We ran B2GP-PLYP-D3(BJ)//ωB97X-D3(BJ) on the gas-phase dissociative ionization e⁻ + Bi(OMe)3 → Bi(OMe)2⁺ + OCH3 + 2 e⁻ (remark: not checked against measurements) and found that its 0 K thermochemical limit for the reaction is 9.83 eV. We ran r2SCAN-D4//ωB97X-D3(BJ) on the Cl⁻ + ScCl2(CO)⁺ ion-pair channel of gas-phase ScCl3(CO) under electron impact (remark: not checked against measurements) and found that its 0 K thermochemical limit for the reaction is 8.31 eV. We ran B2GP-PLYP-D3(BJ)//ωB97X-D3(BJ) on the reaction PtBr4(g) + e⁻ → PtBr3⁻(g) + Br(g) (remark: not checked against measurements; a ground state's spin is unsure) and found that its 0 K thermochemical limit for the reaction is -2.23 eV. When the gas-phase dissociative ionization e⁻ + TiCpCl2 → TiCpCl⁺ + Cl + 2 e⁻ is calculated with ωB97M-V//ωB97X-D3(BJ) (remark: not checked against measurements), the 0 K thermochemical limit for the reaction is 11.17 eV. We ran PBE0-D3(BJ)//ωB97X-D3(BJ) on the gas-phase dissociative electron attachment e⁻ + InMe(tBu) → In(tBu) + CH3⁻ (remark: not checked against measurements) and found that its 0 K thermochemical limit for the reaction is 1.26 eV. When the gas-phase dissociative electron attachment e⁻ + SiF(OMe) → Si(OMe) + F⁻ is calculated with CCSD(T)//ωB97X-D3(BJ) (remark: not checked against measurements), the 0 K thermochemical limit for the reaction is 3.18 eV. We ran r2SCAN-D4//ωB97X-D3(BJ) on the gas-phase dissociative ionization e⁻ + AcOnBu → CH3CH2CH2CH2OCO⁺ + CH3 + 2 e⁻ (parent molecule: butyl acetate) and found that its 0 K thermochemical limit for the reaction is 10.59 eV. We ran PBE0-D3(BJ)//ωB97X-D3(BJ) on the gas-phase ion-pair formation e⁻ + BMe2(NEtMe) → BMe(NEtMe)⁺ + CH3⁻ + e⁻ (remark: not checked against measurements) and found that its 0 K thermochemical limit for the reaction is 9.87 eV. When the gas-phase dissociative ionization e⁻ + Nb(NtBu)(OH) → Nb(OH) + NtBu⁺ (rearranged) + 2 e⁻ is calculated with B2GP-PLYP-D3(BJ)//ωB97X-D3(BJ) (remark: not checked against measurements; a ground state's spin is unsure), the 0 K thermochemical limit for the reaction is 11.71 eV. We ran CCSD(T)//ωB97X-D3(BJ) on the reaction RuO4(g) + e⁻ → RuO3⁻(g) + O(g) (remark: not checked against measurements; a large triples correction) and found that its 0 K thermochemical limit for the reaction is 1.09 eV. We ran CCSD(T)//ωB97X-D3(BJ) on the formation of the TiF⁺/NH2⁻ ion pair in electron collisions with free TiF(NH2) molecules (remark: not checked against measurements) and found that its 0 K thermochemical limit for the reaction is 10.40 eV. We ran B2GP-PLYP-D3(BJ)//ωB97X-D3(BJ) on the gas-phase ion-pair formation e⁻ + GaMeBr2 → GaMeBr⁺ + Br⁻ + e⁻ (remark: not checked against measurements) and found that its 0 K thermochemical limit for the reaction is 7.37 eV. We ran CCSD(T)//ωB97X-D3(BJ) on the gas-phase dissociative electron attachment e⁻ + CH2=NH → H2CN + H⁻ (parent molecule: methanimine) (remark: not checked against measurements) and found that its 0 K thermochemical limit for the reaction is 2.99 eV. When the gas-phase dissociative ionization e⁻ + Hf(iPr)Cl3 → Hf(iPr)Cl2 + Cl⁺ + 2 e⁻ is calculated with ωB97M-V//ωB97X-D3(BJ) (remark: not checked against measurements), the 0 K thermochemical limit for the reaction is 18.48 eV. We ran PBE0-D3(BJ)//ωB97X-D3(BJ) on the reaction SiHFI(g) + e⁻ → SiHF⁻(g) + I(g) (remark: not checked against measurements) and found that its 0 K thermochemical limit for the reaction is 1.27 eV. When the gas-phase dissociative electron attachment e⁻ + ZrCl3(OSiMe3) → ZrCl3⁻ + OSiMe3 is calculated with PBE0-D3(BJ)//ωB97X-D3(BJ) (remark: not checked against measurements; a ground state's spin is unsure), the 0 K thermochemical limit for the reaction is 4.37 eV. We ran PBE0-D3(BJ)//ωB97X-D3(BJ) on the gas-phase dissociative ionization e⁻ + LaCl3 → LaCl2 + Cl⁺ + 2 e⁻ (remark: not checked against measurements) and found that its 0 K thermochemical limit for the reaction is 18.20 eV. When electron attachment to an isolated BF2(NH2) molecule with dissociation into neutral BF2 and the NH2⁻ anion is calculated with CCSD(T)//ωB97X-D3(BJ) (remark: not checked against measurements), the 0 K thermochemical limit for the reaction is 5.08 eV. When the gas-phase dissociative ionization e⁻ + Htriaz → (CH3)2CHNNNH + iPr⁺ + 2 e⁻ (parent molecule: 1,3-diisopropyltriazene) is calculated with r2SCAN-D4//ωB97X-D3(BJ), the 0 K thermochemical limit for the reaction is 10.18 eV. When the O⁻ + CoCl⁺ ion-pair channel of gas-phase CoOCl under electron impact is calculated with PBE0-D3(BJ)//ωB97X-D3(BJ) (remark: not checked against measurements), the 0 K thermochemical limit for the reaction is 11.37 eV. We ran B2GP-PLYP-D3(BJ)//ωB97X-D3(BJ) on the reaction WO2H(g) + e⁻ → WO2⁻(g) + H(g) (remark: not checked against measurements; spin-contaminated) and found that its 0 K thermochemical limit for the reaction is 1.32 eV. When the gas-phase dissociative electron attachment e⁻ + Si(OMe)3(OEt) → Si(OMe)3⁻ + OEt is calculated with B2GP-PLYP-D3(BJ)//ωB97X-D3(BJ) (remark: not checked against measurements; a structure keeps a stray imaginary mode), the 0 K thermochemical limit for the reaction is 4.01 eV. We ran r2SCAN-D4//ωB97X-D3(BJ) on the gas-phase dissociative electron attachment e⁻ + AlMe(hfac) → AlMe + hfac⁻ (hfac: hexafluoroacetylacetonato) (remark: not checked against measurements) and found that its 0 K thermochemical limit for the reaction is 1.47 eV. When the reaction ZrF4(C2H4)(g) + e⁻ → ZrF3(C2H4)⁻(g) + F(g) is calculated with r2SCAN-D4//ωB97X-D3(BJ) (remark: not checked against measurements), the 0 K thermochemical limit for the reaction is 4.17 eV.